DFT results

According to DFT (r2SCAN), CoNi2RuSi8 (P2/m, No. 10) (-1% biaxial strain in the (001) plane) has a density of states within about 0.4 eV of the Fermi level of 0.228 states/eV per atom, an energy relative to the unstrained cell of 2.834 meV/atom and a mean in-plane stress, positive in tension of -3.284 GPa.
According to DFT (LDA), Sn4SSe3 (P4/mmm) (remark: doubtful: it includes the strain energy of another functional's geometry) has a formation energy of -0.4 eV/atom.